Computed values

[RPBE on r2SCAN geometries] Ru (Fm-3m), Re on Ru's site at the coherent twin boundary on (111) (remark: not checked against measurements): E_seg at the site nearest the fault plane, negative for binding = -0.085 eV
[PBEsol on r2SCAN geometries] silicon carbide (F-43m), Bi substituting for Si at the (110) antiphase boundary, after sliding sideways from the ideal structure, charge +1 (remark: not checked against measurements; the reference site may not be converged): E_seg at the site nearest the fault plane, negative for binding = -0.758 eV